First-principles data

- isolated system of one neutral cobalt atom and one neutral cadmium atom, lowest-lying electronic state obtained: scalar-relativistic r2SCAN highest occupied orbital energy (2.2 Å apart) -4.18 eV, highest occupied orbital energy (2.4 Å apart) -3.94 eV
- an isolated pair of neutral K and Cu atoms, lowest electronic state found: scalar-relativistic r2SCAN highest occupied orbital energy (0.5 Å apart) -3.35 eV, highest occupied orbital energy (0.6 Å apart) -2.68 eV, highest occupied orbital energy (0.7 Å apart) -3.46 eV, highest occupied orbital energy (0.8 Å apart) -3.92 eV, highest occupied orbital energy (0.9 Å apart) -3.94 eV, highest occupied orbital energy (1 Å apart) -3.83 eV
- isolated system of one neutral potassium atom and one neutral rhodium atom, lowest-lying electronic state obtained: scalar-relativistic r2SCAN highest occupied orbital energy (2 Å apart) -2.65 eV, highest occupied orbital energy (2.2 Å apart) -3.41 eV
- isolated system of one neutral aluminum atom and one neutral indium atom, lowest-lying electronic state obtained: scalar-relativistic r2SCAN highest occupied orbital energy (1.1 Å apart) -5.38 eV, highest occupied orbital energy (1.2 Å apart) -5.45 eV, highest occupied orbital energy (1.3 Å apart) -5.50 eV, highest occupied orbital energy (1.4 Å apart) -5.54 eV, highest occupied orbital energy (1.5 Å apart) -5.59 eV, highest occupied orbital energy (1.6 Å apart) -5.47 eV
- isolated system of one neutral chromium atom and one neutral bismuth atom, lowest-lying electronic state obtained: scalar-relativistic r2SCAN highest occupied orbital energy (2.2 Å apart) -5.11 eV, highest occupied orbital energy (2.4 Å apart) -5.05 eV
- an isolated pair of neutral Sn and Lu atoms, lowest electronic state found: scalar-relativistic r2SCAN highest occupied orbital energy (2.6 Å apart) -3.94 eV
- an isolated pair of neutral V and Au atoms, lowest electronic state found: scalar-relativistic r2SCAN highest occupied orbital energy (2.2 Å apart) -4.33 eV
- an isolated pair of neutral H and Zn atoms, lowest electronic state found: scalar-relativistic r2SCAN highest occupied orbital energy (1.2 Å apart) -4.44 eV, highest occupied orbital energy (1.3 Å apart) -4.57 eV, highest occupied orbital energy (1.4 Å apart) -4.69 eV
- an isolated pair of neutral Co and Te atoms, lowest electronic state found: scalar-relativistic r2SCAN highest occupied orbital energy (2.2 Å apart) -5.53 eV
- isolated system of one neutral bromine atom and one neutral rhodium atom, lowest-lying electronic state obtained: scalar-relativistic r2SCAN (remark: the basis may hold a barely bound electron too tightly) highest occupied orbital energy (0.35 Å apart) -0.22 eV, highest occupied orbital energy (0.4 Å apart) -0.98 eV
- an isolated pair of neutral Ag and Ba atoms, lowest electronic state found: scalar-relativistic r2SCAN highest occupied orbital energy (0.8 Å apart) -2.96 eV, highest occupied orbital energy (0.9 Å apart) -2.21 eV, highest occupied orbital energy (1 Å apart) -2.07 eV, highest occupied orbital energy (1.1 Å apart) -2.31 eV, highest occupied orbital energy (1.2 Å apart) -2.46 eV, highest occupied orbital energy (1.3 Å apart) -2.53 eV
- isolated system of one neutral iodine atom and one neutral rhenium atom, lowest-lying electronic state obtained: scalar-relativistic r2SCAN highest occupied orbital energy (0.9 Å apart) -4.59 eV, highest occupied orbital energy (1 Å apart) -4.79 eV, highest occupied orbital energy (1.1 Å apart) -4.68 eV, highest occupied orbital energy (1.2 Å apart) -4.58 eV, highest occupied orbital energy (1.3 Å apart) -4.15 eV, highest occupied orbital energy (1.4 Å apart) -4.58 eV
- isolated system of one neutral bromine atom and one neutral ruthenium atom, lowest-lying electronic state obtained: scalar-relativistic r2SCAN highest occupied orbital energy (2.2 Å apart) -4.76 eV
- an isolated pair of neutral Ar and La atoms, lowest electronic state found: scalar-relativistic r2SCAN highest occupied orbital energy (2 Å apart) -2.83 eV, highest occupied orbital energy (2.2 Å apart) -2.52 eV, highest occupied orbital energy (2.4 Å apart) -2.68 eV, highest occupied orbital energy (2.6 Å apart) -2.82 eV, highest occupied orbital energy (2.8 Å apart) -2.95 eV, highest occupied orbital energy (3 Å apart) -2.67 eV
- isolated system of one neutral sodium atom and one neutral cobalt atom, lowest-lying electronic state obtained: scalar-relativistic r2SCAN highest occupied orbital energy (0.15 Å apart) -7.80 eV, highest occupied orbital energy (0.2 Å apart) -6.83 eV, highest occupied orbital energy (0.25 Å apart) -6.13 eV, highest occupied orbital energy (0.3 Å apart) -5.95 eV, highest occupied orbital energy (0.35 Å apart) -6.75 eV, highest occupied orbital energy (0.4 Å apart) -7.16 eV
- an isolated pair of neutral He and Na atoms, lowest electronic state found: scalar-relativistic r2SCAN highest occupied orbital energy (0.6 Å apart) -3.07 eV, highest occupied orbital energy (0.7 Å apart) -2.91 eV, highest occupied orbital energy (0.8 Å apart) -2.82 eV, highest occupied orbital energy (0.9 Å apart) -2.76 eV, highest occupied orbital energy (1 Å apart) -2.73 eV, highest occupied orbital energy (1.1 Å apart) -2.70 eV
- an isolated pair of neutral He and Mn atoms, lowest electronic state found: scalar-relativistic r2SCAN highest occupied orbital energy (1.2 Å apart) -4.06 eV, highest occupied orbital energy (1.3 Å apart) -4.22 eV, highest occupied orbital energy (1.4 Å apart) -4.05 eV, highest occupied orbital energy (1.5 Å apart) -3.95 eV, highest occupied orbital energy (1.6 Å apart) -3.90 eV, highest occupied orbital energy (1.8 Å apart) -3.92 eV
- isolated system of one neutral scandium atom and one neutral rubidium atom, lowest-lying electronic state obtained: scalar-relativistic r2SCAN highest occupied orbital energy (0.6 Å apart) -3.40 eV, highest occupied orbital energy (0.7 Å apart) -3.50 eV, highest occupied orbital energy (0.8 Å apart) -3.48 eV, highest occupied orbital energy (0.9 Å apart) -4.46 eV, highest occupied orbital energy (1 Å apart) -3.84 eV, highest occupied orbital energy (1.1 Å apart) -3.83 eV
- isolated system of one neutral iron atom and one neutral strontium atom, lowest-lying electronic state obtained: scalar-relativistic r2SCAN highest occupied orbital energy (2 Å apart) -2.62 eV, highest occupied orbital energy (2.2 Å apart) -2.18 eV, highest occupied orbital energy (2.4 Å apart) -3.12 eV
- isolated system of one neutral boron atom and one neutral phosphorus atom, lowest-lying electronic state obtained: scalar-relativistic r2SCAN highest occupied orbital energy (0.7 Å apart) -6.96 eV, highest occupied orbital energy (0.8 Å apart) -6.96 eV, highest occupied orbital energy (0.9 Å apart) -7.12 eV, highest occupied orbital energy (1 Å apart) -7.38 eV, highest occupied orbital energy (1.1 Å apart) -7.71 eV, highest occupied orbital energy (1.2 Å apart) -7.72 eV
- isolated system of one neutral potassium atom and one neutral chromium atom, lowest-lying electronic state obtained: scalar-relativistic r2SCAN highest occupied orbital energy (1.8 Å apart) -3.41 eV, highest occupied orbital energy (2 Å apart) -3.18 eV, highest occupied orbital energy (2.2 Å apart) -3.07 eV, highest occupied orbital energy (2.4 Å apart) -3.00 eV, highest occupied orbital energy (2.6 Å apart) -2.96 eV, highest occupied orbital energy (2.8 Å apart) -2.93 eV
- isolated system of one neutral gallium atom and one neutral rhodium atom, lowest-lying electronic state obtained: scalar-relativistic r2SCAN highest occupied orbital energy (0.3 Å apart) -4.29 eV, highest occupied orbital energy (0.35 Å apart) -4.76 eV, highest occupied orbital energy (0.4 Å apart) -5.21 eV, highest occupied orbital energy (0.45 Å apart) -5.63 eV, highest occupied orbital energy (0.5 Å apart) -4.49 eV, highest occupied orbital energy (0.6 Å apart) -4.64 eV
- isolated system of one neutral krypton atom and one neutral cadmium atom, lowest-lying electronic state obtained: scalar-relativistic r2SCAN highest occupied orbital energy (0.3 Å apart) -3.18 eV, highest occupied orbital energy (0.35 Å apart) -3.16 eV, highest occupied orbital energy (0.4 Å apart) -2.31 eV, highest occupied orbital energy (0.45 Å apart) -2.99 eV, highest occupied orbital energy (0.5 Å apart) -3.37 eV, highest occupied orbital energy (0.6 Å apart) -2.42 eV
- an isolated pair of neutral Mn and Co atoms, lowest electronic state found: scalar-relativistic r2SCAN highest occupied orbital energy (2 Å apart) -3.72 eV
- an isolated pair of neutral Zn and Se atoms, lowest electronic state found: scalar-relativistic r2SCAN highest occupied orbital energy (0.25 Å apart) -2.02 eV, highest occupied orbital energy (0.3 Å apart) -2.85 eV, highest occupied orbital energy (0.35 Å apart) -5.40 eV, highest occupied orbital energy (0.4 Å apart) -4.35 eV, highest occupied orbital energy (0.45 Å apart) -3.65 eV, highest occupied orbital energy (0.5 Å apart) -2.45 eV
- isolated system of one neutral iron atom and one neutral germanium atom, lowest-lying electronic state obtained: scalar-relativistic r2SCAN highest occupied orbital energy (2 Å apart) -4.52 eV
- an isolated pair of neutral Cr and Xe atoms, lowest electronic state found: scalar-relativistic r2SCAN highest occupied orbital energy (0.7 Å apart) -3.66 eV, highest occupied orbital energy (0.8 Å apart) -4.99 eV, highest occupied orbital energy (0.9 Å apart) -5.13 eV, highest occupied orbital energy (1 Å apart) -4.49 eV, highest occupied orbital energy (1.1 Å apart) -4.10 eV, highest occupied orbital energy (1.2 Å apart) -4.37 eV
- an isolated pair of neutral H and Ga atoms, lowest electronic state found: scalar-relativistic r2SCAN highest occupied orbital energy (0.25 Å apart) -4.43 eV, highest occupied orbital energy (0.3 Å apart) -4.41 eV, highest occupied orbital energy (0.35 Å apart) -4.39 eV, highest occupied orbital energy (0.4 Å apart) -4.36 eV, highest occupied orbital energy (0.45 Å apart) -4.32 eV, highest occupied orbital energy (0.5 Å apart) -4.25 eV
- isolated system of one neutral sulfur atom and one neutral nickel atom, lowest-lying electronic state obtained: scalar-relativistic r2SCAN highest occupied orbital energy (0.5 Å apart) -5.95 eV, highest occupied orbital energy (0.6 Å apart) -6.39 eV, highest occupied orbital energy (0.7 Å apart) -6.19 eV, highest occupied orbital energy (0.8 Å apart) -5.85 eV, highest occupied orbital energy (0.9 Å apart) -5.58 eV, highest occupied orbital energy (1 Å apart) -5.29 eV
- isolated system of one neutral oxygen atom and one neutral manganese atom, lowest-lying electronic state obtained: scalar-relativistic r2SCAN highest occupied orbital energy (0.4 Å apart) -4.40 eV, highest occupied orbital energy (0.45 Å apart) -4.03 eV, highest occupied orbital energy (0.5 Å apart) -3.41 eV, highest occupied orbital energy (0.6 Å apart) -3.15 eV, highest occupied orbital energy (0.7 Å apart) -3.14 eV, highest occupied orbital energy (0.8 Å apart) -3.28 eV
- an isolated pair of neutral S and Cr atoms, lowest electronic state found: scalar-relativistic r2SCAN highest occupied orbital energy (1.8 Å apart) -4.45 eV, highest occupied orbital energy (2 Å apart) -4.68 eV
- isolated system of one neutral xenon atom and one neutral osmium atom, lowest-lying electronic state obtained: scalar-relativistic r2SCAN highest occupied orbital energy (1.5 Å apart) -4.80 eV, highest occupied orbital energy (1.6 Å apart) -4.29 eV, highest occupied orbital energy (1.8 Å apart) -4.20 eV, highest occupied orbital energy (2 Å apart) -4.14 eV, highest occupied orbital energy (2.2 Å apart) -4.63 eV, highest occupied orbital energy (2.4 Å apart) -4.47 eV